DFT results

| crystal | symmetry | case | method | remark | result |
|---|---|---|---|---|---|
| wurtzite-structure GaN containing 4.17 at.% zinc and 4.17 at.% silicon relative to total cations | - | stress-free, one quasi-random Ga44Zn2Si2N48 cell, uniform polarization reversal through the layered hexagonal structure | r2SCAN+rVV10 | not checked against measurements | switching barrier 486.5 meV per formula unit; energy of the reversed state relative to the start, with the dopants left in place 0.1 meV per formula unit; spontaneous polarization (half the charge switched along c) 135.0 μC/cm² |
| β-trisilicon tetranitride | P6₃/m | aluminum replacing silicon neighboring a nitrogen monovacancy, charge -1, spin 1/2, on the N site with 3 Si at a mean 1.73 Å, about Cs symmetry, nucleus: Si with 3 N at 1.76 to 1.78 Å, with the most spin | r2SCAN on HSE06 geometries | - | net spin on the atom (in its Voronoi cell) 0.304 electrons |
| RuH(PF₃)₂_ads → Ru(PF₃)₂_ads + H_ads step on the Ru/Si-terminated surface of CsCl-type RuSi(110) | - | - | harmonic transition-state theory on rev-vdW-DF2 | this method missed its lab check on barriers | log10 of the forward rate constant in s⁻¹ (200 °C) 7.4; log10 of the forward rate constant in s⁻¹ (300 °C) 8.4; log10 of the forward rate constant in s⁻¹ (400 °C) 9.2; log10 of the backward rate constant in s⁻¹ (300 °C, per site at unit coverages) 10.2 |
| IGZO (ZnInGaO₄) | R3m | zirconium replacing zinc, ordered model, charge +2, no free-carrier scattering, 1e20 defects/cm³, 300 K, relaxation-time approximation | r2SCAN + T-matrix and Boltzmann transport | this method missed its lab check on dopants that give free carriers; the defect's scattering is probably a little low; the real, disordered material conducts heat much less well | phonon frequency (below which 50% of the heat is carried) 1.6 THz; phonon mean free path (below which 50% of the heat is carried) 230 nm |
| Sn_In point defect close to the interface of amorphous Al₂O₃ on amorphous In₃GaZn₂O₈ | - | 6.6 Å into the amorphous In3GaZn2O8 from interface 1 | HISS | one site in one model; shallow levels aren't counted | stable charge across the gap of amorphous In3GaZn2O8 1 e |
| moly disilicide (MoSi₂) | I4/mmm | randomly distributed substitutional P on Si sites, 12.2 per 100 lattice sites, or 18% of the Si sites | LDA on PBEsol geometries | - | density of states at the Fermi level 0.25 states/(eV atom) |
| solid Cu(C7H11N2)(C6H12) (C7H11N2 has SMILES CC([NH-])=CC1=NCCC1, C6H12 has SMILES C=CC(C)(C)C) | - | molecular crystal, space group P212121, 4 formula units per primitive cell | rev-vdW-DF2 | this method missed its lab check on differences between like compounds; this functional's sublimation energies depend on the pseudopotentials | static sublimation energy (no vibrations) 113.2 kJ/mol; sublimation enthalpy at 298 K (estimated as the static energy minus 2RT) 108.2 kJ/mol; energy to separate the crystal into unrelaxed molecules 115.9 kJ/mol; energy change of a free molecule on relaxing from its shape in the crystal -2.7 kJ/mol |
| the gas-phase ion-pair formation e⁻ + HCNH → HNC⁺ + H⁻ + e⁻ | - | parent molecule: iminomethyl radical | CCSD(T)//ωB97X-D3(BJ) | not checked against measurements | thermochemical threshold energy at 0 K 12.64 eV |
| surface reaction AlH(CH₃)₂I(ads) + ScI₂(ads) → AlH(CH₃)I(ads) + Sc(CH₃)I₂(ads) on Al/Sc-terminated Al₃Sc(111) | - | - | harmonic transition-state theory on optB88-vdW//rev-vdW-DF2 | the same calculation in rev-vdW-DF2 missed its lab check on barriers; close to its periodic image, so may depend on the cell's size; only an estimate, as no saddle converged | log10 of the forward rate constant in s⁻¹ (200 °C, per site at unit coverages) 10.9; log10 of the forward rate constant in s⁻¹ (300 °C, per site at unit coverages) 11.2; log10 of the forward rate constant in s⁻¹ (400 °C, per site at unit coverages) 11.5; log10 of the backward rate constant in s⁻¹ (300 °C, per site at unit coverages) 9.2 |
| molecular O₂ interstitial defect in a-Ga₂O₃ | - | at a site beside a void where it rests at charge 0 as a triplet O2 molecule, with O bonded to no metal, and O bonded to no metal | DFT (r2SCAN) | a learned potential made the glass; not checked against measurements, and a related check on crystals missed; one site in one model | effective correlation energy U -0.07 eV |
| interstitial Cl in non-crystalline In-Zn oxide of metal ratio In:Zn = 1:3 | - | charge -1, as a chloride ion, with Cl bonded to Zn at 2.23 Å, Zn at 2.63 Å | DFT (r2SCAN) | a learned potential made the glass | highest harmonic wavenumber of the defect's atoms, with the host held 313 cm-1; Bader charge of that Cl -0.69 e |
| clean (001)-oriented C54 TiSi₂ surface | - | C atom (bonded to 3 H and Ga, and to Ti of the surface; one of 2 alike) of intact adsorbed GaMe3, coverage 0.64 per nm² | RPBE ΔSCF on r2SCAN+rVV10 geometries | not checked against measurements; the thin slab distorts; the surface is metastable, as it has a lower form; at best metastable, as a reacted form is lower | core-level C 1s binding-energy shift (relative to C bonded to 3 H and Ga in gaseous GaMe3, after adding the adsorbate-free surface's work function) -1.89 eV |